DFT results

Crystal; Symmetry; Case; Functional; Remark; Result
H₂ adsorbed on the silicon-terminated (021) face of the C49 polymorph of TiSi₂ (a axis shortest, b axis longest); -; -; optB88-vdW//rev-vdW-DF2; the same calculation in rev-vdW-DF2 missed its lab check on binding energies; "harmonic ΔG_ads at 200 °C, 10 Pa 0.58 eV; harmonic ΔG_ads at 300 °C, 10 Pa 0.71 eV; harmonic ΔG_ads at 400 °C, 10 Pa 0.83 eV"
amorphous In-Ga-Zn oxide (In:Ga:Zn = 2:1:2); -; "O atom (bonded to 3 In; to 2 In and 1 Zn without the defect; 3.53 Å from the defect) at an O vacancy (charge +2; the missing O was bonded to 1 In and 3 Zn; nearest metals Zn at 1.8 Å, Zn at 2.7 Å, In at 3.1 Å, Zn at 3.5 Å and Ga at 3.6 Å)"; LAK on r2SCAN geometries; "such values missed their lab check; a learned potential made the glass; includes a lasting rearrangement of the glass; the sign means little, as η is near 1"; oxygen-17 quadrupolar coupling C_Q -4.39 MHz
Co(tmeda)Cl adsorbed on Si-terminated CoSi2(111); -; tmeda: tetramethylethylenediamine; RPBE//rev-vdW-DF2; "the same calculation in rev-vdW-DF2 missed its lab check; some starts fell apart, so it may be short-lived"; ΔE_form, energy zero set by solid Co and CH₄, NH₃, HCl and H₂ gases 6.49 eV
low-density amorphous InGaZnO₄ (5.24 g/cm³); -; "Zn atom (bonded to 4 O; 2.65 Å from the defect) at interstitial H (charge -1; as H on metal; nearest metals In at 1.8 Å, Zn at 2.7 Å, Zn at 2.7 Å, Ga at 2.9 Å and Ga at 3.3 Å)"; r²SCAN; "such values missed their lab check; a learned potential made the glass; usually not the lowest form at this charge"; "C_Q(⁶⁷Zn) -16.5 MHz; EFG tensor asymmetry 0.08"
amorphous InZnO_x (In/Zn = 1/3); -; "O atom (bonded to 2 In and 2 Zn; 2.77 Å from the defect) at an O vacancy holding two H (charge +2; as one H on metal and a hydroxyl; the missing O was bonded to 2 In and 2 Zn; nearest metals Zn at 1.8 Å, Zn at 2.3 Å, In at 2.5 Å, In at 2.6 Å and Zn at 2.8 Å)"; HSE06 on r2SCAN geometries; "such values missed their lab check; a learned potential made the glass"; oxygen-17 quadrupolar coupling C_Q 4.30 MHz
amorphous In-Ga-Zn oxide (In:Ga:Zn = 1:1:4); -; "O atom (bonded to 1 Ga and 3 Zn; to 1 Ga and 2 Zn without the defect; 2.60 Å from the defect) at an O vacancy holding two H (charge 0; as two H on metals; the missing O was bonded to 2 Ga and 1 Zn; nearest metals Zn at 1.9 Å, Ga at 1.9 Å, Ga at 2.1 Å, Ga at 3.0 Å and Ga at 3.1 Å)"; r²SCAN; "such values missed their lab check; a learned potential made the glass; includes a lasting rearrangement of the glass"; "oxygen-17 quadrupolar coupling C_Q -3.81 MHz; EFG tensor asymmetry 0.70"
the reaction Rh(CH2CHCH2)(CH2CHCH)* → Rh(CH2CHCH2)* + CH2CHCH* on Si-terminated MnP-type RhSi(011) (axes b < a < c); -; -; harmonic transition-state theory on RPBE//rev-vdW-DF2; "the saddle has no imaginary mode on a rigid slab; the barrier may be too low, as DFT didn't follow the whole path"; "log10 of the forward rate constant in s⁻¹ at 200 °C 11.5; log10 of the forward rate constant in s⁻¹ at 300 °C 11.9; log10 of the forward rate constant in s⁻¹ at 400 °C 12.1; log10 of the reverse rate constant in s⁻¹ at 300 °C, per site at unit coverages 6.2"
Al₃Ni₂; P3̄m1, No. 164; off-center H_Al, Al site with multiplicity 1 and Wyckoff letter a; r²SCAN; -; "defect relaxation volume (180-site supercell) -3.9 Å^3; nearest defect atom–Ni distance 1.64 Å; off-centre displacement of the H defect atom from its site 1.06 Å; QTAIM charge of the H defect atom -0.33 e"
amorphous InZnO_x (In/Zn = 1/5); -; Zn atom (bonded to 4 O at 1.90 to 2.01 Å), quenched sample no. 2, free of defects; r2SCAN with semicore states; "such values missed their lab check; a learned potential made the glass"; C_Q(⁶⁷Zn) -23.0 MHz
anatase TiO2; I41/amd; Au on Ti's site; DD-RSH-CAM; a charge may not be stable; emission FWHM at 300 K for electron capture in charge state +1 0.77 eV
methylated amorphous SiO₂ with 2.8 × 10¹⁴ Si-CH₃/cm² and 1.4 × 10¹⁴ OH/cm² (SiOCH model); -; C6H6 adsorbed, 10 Pa gas pressure, 1.45 nm² cell; transition-state theory on ωB97M-V//r2SCAN+rVV10; "not checked against measurements; one patch of a glass that a learned potential made; the slab may have a lower form"; lg θeq for molecular adsorption at 250 °C, with no reactions considered -5.5
bond-breaking step MoF₆* → MoF₅* + F* on hydrogen-precovered molybdenum (110), 10.7 H nm⁻²; -; supercell area of 1.12 nm²; rev-vdW-DF2; "this method missed its lab check on clean surfaces' barriers; the barrier may be too low, as DFT didn't follow the whole path; no saddle was found on the path"; energy of the highest point on the proposed path relative to the gas-phase reactant -2.16 eV
gaseous Rh(O)H⁻; -; doublet, anion of: hydridooxorhodium; B2GP-PLYP-D3(BJ)//ωB97X-D3(BJ); a ground state's spin is unsure; quartet–doublet electronic energy gap (EQ − ED) 0.28 eV
Ag_4 on F-terminated TiN(111), F filling every site of the next N layer; -; not reacted with the substrate; r2SCAN+rVV10; "this method missed its lab check; a larger cell may hold a lower, longer shape; an idealized termination; the flat form isn't level"; energy of the heaped or upright form less the flat-lying form 0.00 eV
beta-Ga₂O₃; -; Co on the Ga site (Co_Ga), charge -1, spin 3/2, on the Ga site with 6 O at a mean 2.00 Å, about Cs symmetry, nucleus: Ga with 4 O at 1.84 Å, 3.44 Å from the atom with the most spin, mean of 2 alike; r2SCAN on HSE06 geometries; "the isotropic part lacks core polarization; in a test radical the isotropic part was over 25% off the all-electron value"; "isotropic hyperfine parameter a(⁶⁹Ga) 3.62 MHz; ⁶⁹Ga anisotropic hyperfine parameter b (A∥ = a + 2b) 0.34 MHz"
PH₃ on the Ni/Si-terminated NiSi(010) surface (b < a < c setting); -; -; optB88-vdW//rev-vdW-DF2; the same calculation in rev-vdW-DF2 missed its lab check on binding energies; "harmonic ΔG_ads at 200 °C, 10 Pa 0.17 eV; harmonic ΔG_ads at 300 °C, 10 Pa 0.40 eV; harmonic ΔG_ads at 400 °C, 10 Pa 0.62 eV"
amorphous In-Ga oxide (In:Ga = 2:1); -; "O atom (bonded to 4 In; to 3 In without the defect; 3.36 Å from the defect) at an O vacancy (charge +2; the missing O was bonded to 3 In and 1 Ga; nearest metals Ga at 2.1 Å, In at 2.2 Å, In at 2.6 Å, In at 2.6 Å and Ga at 3.3 Å)"; r²SCAN; "such values missed their lab check; a learned potential made the glass"; "oxygen-17 quadrupolar coupling C_Q -1.69 MHz; EFG tensor asymmetry 0.05"
unsupported 8-cation-layer HfO₂ (112) slab cleaved from the tetragonal P42/nmc phase; -; planes indexed using lattice constants 3.6, 3.6, 5.2 Å, after adsorption of 1 H₂O on each face of the 36 Å² cell; r2SCAN+rVV10; "not checked against measurements; it may have no barrier to the lower form; sensitive to the arrangement of H; only metastable"; "average cation Bader charge in cation layer 1 (counted from the surface with the higher vacuum level) 2.63 e; average cation Bader charge in cation layer 2 (counted from the surface with the higher vacuum level) 2.64 e; average cation Bader charge in cation layer 3 (counted from the surface with the higher vacuum level) 2.68 e; average cation Bader charge in cation layer 4 (counted from the surface with the higher vacuum level) 2.66 e; average cation Bader charge in cation layer 5 (counted from the surface with the higher vacuum level) 2.67 e; average cation Bader charge in cation layer 6 (counted from the surface with the higher vacuum level) 2.68 e"
Si₃N₄(0001) (β phase, NH₂: 6.0 nm⁻², NH: 6.0 nm⁻²); -; "surface N atom (bonded to H and Si, and to Si of the adsorbate; donating an H bond to N; level with the adsorbate-free surface's top heavy atom) beside the adsorbed product of the step N-H* + Si(OEt)4 → N-Si(OEt)3* + EtOH, coverage = 0.67/nm2"; r2SCAN+rVV10; the product may have lower forms; "bond distance R(N–H) 1.02 Å; bond distance R(N–Si) 1.73 Å; N(surface)-Si(adsorbate) bond distance 1.69 Å; H-bond distance between its own H and the accepting N atom 1.99 Å"
Si₀.₇₅Ge₀.₂₅(001)/SiO₂ heterostructure with the Si₀.₇₅Ge₀.₂₅ epitaxially strained to Si; -; "Si atom (bonded to 2 O at 1.63 to 1.83 Å and 2 Si at 2.36 to 2.37 Å; 2.4 Å from the defect's centre; 0.7 Å into the Si0.75Ge0.25 from the interface) at interstitial H (charge +1; 1.0 Å into the amorphous SiO2 from the interface) in a stack"; PBEsol ΔSCF on HSE06 geometries; "atoms' shifts narrowly missed their lab check; one small model of the interface; the alloy is an ordered stand-in; the frozen core made Si's shifts 12% too large in test molecules"; "Si 2p core-level shift relative to the same atom in the defect-free structure 0.73 eV; initial-state part of the defect-induced Si 2p BE shift (same atom, with vs. without the defect) 0.94 eV; final-state (screening) contribution to the Si 2p binding energy shift relative to the same atom in the defect-free structure -0.21 eV"
TiSi; Pnma; randomly placed Ti atoms on Si sites, 12.0 per 100 lattice sites, or 24% of the Si sites; GGA-PBEsol; "the lattice partly rebuilt itself on relaxing; a cell changed shape, which a film might not allow"; "typical Si–Si nearest-neighbor distance 2.44 Å; typical dNN(Si→Ti) 2.53 Å; typical Ti–Ti nearest-neighbor distance 2.68 Å"
cubic Y₂O₃; -; Ru on the Y site (Ru_Y), site 8a, first coordination shell 6 × O, average site–O distance 2.28 Å; HSE; -; "shortest Ru–O bond length, q = +2 1.98 Å; ruthenium displacement from the lattice site in the +2 charge state 0.00 Å; shortest Ru–O bond length, q = +1 2.06 Å; ruthenium displacement from the lattice site in the +1 charge state 0.00 Å; shortest Ru–O bond length, q = -1 2.26 Å; ruthenium displacement from the lattice site in the -1 charge state 0.00 Å"
3-hexyne adsorbed on bare α-MoO3(010); -; molecular adsorbate, areal density 0.77 nm⁻²; RPBE-D3//r2SCAN+rVV10; "electrons probably enter the slab's conduction band, so it's sensitive to the cell and method; a bond of the surface opens"; adsorption energy E_ads (negative = exothermic) -0.87 eV
manganese-doped HfO₂ in the polar Pca2_1 phase, Mn on 9.38% of cation sites with compensating V_O on 4.69% of O sites; -; zero pressure, one Hf₂₉Mn₃O₆₁ SQS; r2SCAN+rVV10; "not checked against measurements; the polar phase is strongly distorted"; mean optical dielectric constant 4.67
amorphous In-Zn oxide (In:Zn = 1:1); -; O atom (bonded to 1 In and 3 Zn at 2.00 to 2.08 Å), defect-free, quenched sample 4; HSE06 on r2SCAN geometries; "such values missed their lab check; a learned potential made the glass"; oxygen-17 quadrupolar coupling C_Q 3.58 MHz
aqueous Si-N scission with F⁻ as the etching species (Si(NH₂)₃-NHSi(CH₃)₃ cluster for SiCN); -; with 3 extra explicit water molecules and 1 M etchant, via an associative route; ωB97M-V/C-PCM//B3LYP-D4; this method missed its lab check; "Gibbs free energy of the reactant complex relative to the separated reactants at 25 °C 36.1 kJ mol⁻¹; first transition-state free energy referenced to the reactants at infinite separation (silicon–fluorine bond formation, 25 °C) 75.7 kJ mol⁻¹; ΔG for forming the first intermediate, an adduct, from the separate reactants at 25 °C 57.6 kJ mol⁻¹; ΔG(separated reactants → TS2) at 25 °C (H transfer) 89.1 kJ mol⁻¹; ΔG(IM2) relative to isolated reactants (adduct, T = 25 °C) 78.2 kJ mol⁻¹; ΔG(separated reactants → Si-N cleavage TS3) at 25 °C 96.6 kJ mol⁻¹"
bare Cu(111); -; ordered monolayer of the carboxylic acid C5H10O2 (R-COOH → RCOO* + ½ H2, R = butyl); BEEF-vdW on rev-vdW-DF2 geometries; "not checked against measurements; a small difference, which magnifies errors"; "ΔE_rxn per additional molecule for a coverage change from 3.64 to 4.55 nm⁻² (exothermic if negative) -0.8 eV; ΔE_rxn per additional molecule for a coverage change from 4.55 to 5.21 nm⁻² (exothermic if negative) 0.3 eV"
NiAl (CsCl prototype), Σ3 (111)[11̄0] symmetric tilt grain boundary, Ni on Al site; -; substitutional at Al, d = 1.8 Å from the GB plane, antisite coverage 1 per 0.57 nm²; r²SCAN; not checked against measurements; solute segregation energy, referenced to a substitutional site in bulk NiAl (negative values favour segregation) 0.08 eV
the gas-phase reaction V(NEtMe)4 + HF → VF(NEtMe)3 + HNEtMe; -; -; ωB97M(2)//PBE0-D3(BJ); not checked against measurements; ΔH_298K for the reaction -73.1 kJ mol⁻¹
bare Si(100), with buckled dimers (p(2×2)); -; "C atom (bonded to H and 2 C, and to Si of the surface; one of 2 alike) of intact adsorbed thiophene, coverage 0.85 per nm²"; HSE06 ΔSCF on r2SCAN+rVV10 geometries; not checked against measurements; core-level C 1s binding-energy shift (relative to C bonded to H and 2 C in gaseous thiophene) -1.24 eV
bcc Mo(110) / about 10 Å of melt-quenched TaN / fcc Cu(111) junction; -; the lowest in energy of 3 small samples, listed from the bottom up, matched at 11:14 surface cells, strained by up to 1.7%, each crystal's close-packed rows turned from the last one's by 4°; GGA-PBEsol; "the same calculation in r2SCAN missed its lab check; a learned potential made the glass"; "rigid-separation work at the weakest cleavage plane 3.10 J/m2; relaxed work of separation at the weakest rigid cut 2.97 J/m2; rigid W_sep between the lower Mo and the TaN 5.51 J/m2; rigid W_sep of the interface between TaN and upper Cu 3.54 J/m2"
zinc-blende BN; -; H on the N site (H_N), charge state +1, 1 unpaired electron, free-carrier scattering neglected, defect concentration 1 × 10²⁰ cm⁻³; HSE06 (partly with r2SCAN force constants) + T-matrix and Boltzmann transport; "the same calculation in r2SCAN missed its lab check on dopants that give free carriers; leaves out scattering by the defect's spin or reorientation; from a small supercell, whose images affect the defect strongly"; phonon thermal conductivity at 300 K with the defect's mass mismatch but unchanged force constants 790 W/m·K